Q: What does HSE06+D3(BJ) give for Si substituting for Al (site 1 of 3) in InGa4Al3Se8 in P3m1 (1 in 12) (remark: doubtful: it includes the strain energy of another functional's geometry)?
A: The substitution energy is 2.39 eV.

Task: estimate the PET-MAD-S 1.6 (machine-learned potential) result for S substituting for P (site 2 of 2) in In<sub>6</sub>NP<sub>4</sub>As in #146 (1 out of 8).
Answer: substitution energy -0.57 eV

Task: estimate the DFT-PBEsol result for S substituting for O (site 1 of 4) in Nb<sub>2</sub>TiVO<sub>8</sub> in #44 (1 out of 24).
Answer: substitution energy 4.00 eV

Task: estimate the PET-OMAD-S (machine-learned potential) result for Nb substituting for Zr in Y<sub>3</sub>Zr<sub>3</sub>TaN<sub>8</sub> in #166 (1 out of 12).
Answer: substitution energy 1.51 eV

Task: estimate the DFT-PBEsol result for Se substituting for B in yttrium hexaboride in #221 (1 out of 24) (remark: doubtful).
Answer: substitution energy 3.62 eV

Task: estimate the DFT-r2SCAN result for Cr substituting for Ni in NiTl<sub>2</sub>OsO<sub>6</sub> in #225 (1 out of 4) (remark: not the ground state; doubtful).
Answer: substitution energy -2.82 eV

Task: estimate the rVV10 result for Zr substituting for Ga (site 1 of 2) in γ-gallium selenide (1 out of 14).
Answer: substitution energy 0.69 eV

Task: estimate the MACE-MPA-0 (machine-learned potential) result for As substituting for Ge (site 1 of 5) in SnSi<sub>6</sub>C<sub>2</sub>Ge<sub>5</sub> in #1 (1 out of 10) (remark: doubtful: it relaxed to a cell whose proportions differ from the given one's by over 8%).
Answer: substitution energy -0.09 eV

Q: What does DFT-PBEsol give for Ni substituting for Co in Ni2In-type MnCoGe (1 out of 12)?
A: The substitution energy is -0.14 eV.

Task: estimate the SevenNet-l3i5 (machine-learned potential) result for Si substituting for Ga (site 1 of 2) in In<sub>2</sub>GaAs<sub>3</sub> in #146 (1 out of 4).
Answer: substitution energy 0.80 eV

Q: What does DFT-PBEsol give for Cd substituting for Al in RuCuAl2 in Fm-3m (1 in 16)?
A: The substitution energy is 1.61 eV.

Q: What does rVV10 give for Sb substituting for Te in Hf3S5Te in P3m1 (1 in 4)?
A: The substitution energy is 1.08 eV.

Task: estimate the DFT-r2SCAN result for I substituting for Te (site 1 of 4) in Cd3STe2 in P1 (1 in 8).
Answer: substitution energy 0.56 eV

Q: What does DFT-PBEsol give for Ti substituting for Hf (site 2 of 2) in Hf5NbN6 in R32 (1 in 20)?
A: The substitution energy is 0.28 eV.

Task: estimate the DFT-PBEsol result for Cl substituting for F (site 2 of 3) in sodium hexafluoronickelate(III) in #14 (1 out of 24).
Answer: substitution energy 2.13 eV

Q: What does mBEEF give for S substituting for Te (next to 4 Cd) in ordered Cd<sub>0.75</sub>Hg<sub>0.25</sub>Te in #38 (1 out of 16) (remark: doubtful: it includes the strain energy of another functional's geometry)?
A: The substitution energy is -0.20 eV.

Task: estimate the r2SCAN+rVV10 result for Y substituting for Hf (site 2 of 2) in Hf<sub>2</sub>Pt<sub>3</sub>Ni<sub>3</sub> in #194 (1 out of 12).
Answer: substitution energy 0.56 eV

Q: What does r2SCAN+rVV10 give for Bi substituting for Te (site 1 of 6) in TiMo<sub>3</sub>S<sub>2</sub>Te<sub>6</sub> in #156 (1 out of 24)?
A: The substitution energy is 0.96 eV.

Q: What does r2SCAN+D3(BJ)-ATM give for Ag substituting for Pd in PdCuZn2 in P4/mmm (1 in 8)?
A: The substitution energy is 1.31 eV.

Q: What does r2SCAN+rVV10 give for Br substituting for As in SC16 GaAs in Pa-3 (1 in 16) (remark: doubtful: it includes the strain energy of another functional's geometry)?
A: The substitution energy is 0.46 eV.

Task: estimate the MACE-MPA-0 (machine-learned potential) result for Hf substituting for Ag in chalcopyrite silver aluminum telluride (1 out of 10).
Answer: substitution energy 1.61 eV

Task: estimate the MS2 result for Zn substituting for Hg in Pd<sub>5</sub>HgP in #123 (1 out of 4) (remark: doubtful: it includes the strain energy of another functional's geometry).
Answer: substitution energy -0.56 eV

Task: estimate the DFT-HSE06 result for Al substituting for Zn (site 1 of 2) in Zn<sub>2</sub>SnGeN<sub>4</sub> in #82 (1 out of 8) (remark: doubtful: it includes the strain energy of another functional's geometry).
Answer: substitution energy -1.24 eV

Q: What does DFT-r2SCAN give for Cr substituting for Pt in PtTe in R-3m (1 in 14) (remark: doubtful: it includes the strain energy of another functional's geometry)?
A: The substitution energy is 0.76 eV.